First-principles data

Hf3GeSi4O16 [P1]
functional: MACE-MPA-0 (machine-learned potential)
remark: doubtful: the cell and its end members may not have kept one structure
mixing enthalpy with respect to P21 HfSiO4 and P21 GeSiO4: -14.07 meV/atom